Computed values

* SrPb<sub>2</sub>O<sub>2</sub>I<sub>2</sub> in No. 12, +2% biaxial strain in the (001) plane: r²SCAN+rVV10 (remark: without LO-TO splitting) highest optical phonon frequency at Γ 420 cm^-1